Computed values

We ran PBE on MgZnSi2O6 [R3] and found that its theoretical density is 4.366 g/cm³, its average nearest-neighbor distance is 1.832 angstrom, its a-axis length is 4.794 angstrom, its average distance from Zn to its 3 nearest neighbors is 1.986 angstrom and its average distance from Mg to its 3 nearest neighbors is 2.022 angstrom.

We ran PBE on CsK3Ag2Bi2 [Pm] and found that its theoretical density is 4.647 g/cm³, its average nearest-neighbor distance is 3.283 angstrom, its a-axis length is 6.760 angstrom, its lattice parameter b is 6.622 angstrom, its lattice parameter c is 7.308 angstrom and its ∠(a, c) of the conventional cell is 105.1 deg.